Bi3PS3 [No. 11], substitutional arsenic impurity at the sulfur site (site 2 of 3), 1 of 12 replaced by DFT (LDA) => theoretical gap between filled and empty levels 0.000 eV